First-principles data

## uranium(III) nitride [R-3m, no. 166]
DFT-r2SCAN results
E_form: -1.52 eV per atom
lab value: UN (Fm-3m): formation enthalpy -290 kJ/mol (298.15 K)

## Ni6CdZnB4 [Cm, no. 8]
DFT-r2SCAN results
E_form: -0.23 eV per atom

## K2SeS4 [C2, no. 5]
HSE06+D3 results
E_form: -0.64 eV per atom

## Ba2RhPd [Pmma, no. 51]
DFT-r2SCAN results
E_form: -0.38 eV per atom

## TaSeS [C2, no. 5]
r2SCAN+rVV10 results
E_form: -1.06 eV per atom

## Li6Mg6In6Te17Se [P1, no. 1]
DFT-r2SCAN results
E_form: -0.88 eV per atom

## K4Hg3MoS8 [P2, no. 3]
r2SCAN+rVV10 results
E_form: -0.81 eV per atom

## ScTa3C4 [R-3m, no. 166]
DFT-PBEsol results
E_form: -0.73 eV per atom

## Hf6Ge7Se7 [C2/m, no. 12]
r2SCAN+rVV10 results
E_form: -0.98 eV per atom

## Au2Al3Sn [R-3m]
DFT-r2SCAN results
E_form: -0.34 eV per atom

## Sc9B6N4H4 [P3m1]
DFT-r2SCAN results
E_form: -1.27 eV per atom

## Sc6As5Se [P-6m2, no. 187]
DFT-r2SCAN results
E_form: -1.64 eV per atom